Computed values

zincblende gallium phosphide (space group #216), complex formed by a vacancy on the Ga sublattice and a vacancy on the P sublattice, charge 0, atom: P with 3 Ga at 2.31 to 2.33 Å, 2.1 Å from the defect; HSE06 ΔSCF on r2SCAN geometries (remark: such values missed their lab check, which had only other elements; one k-point can split like atoms by about 0.3 eV); ΔBE(P 2p) vs. defect-free bulk: -0.94 eV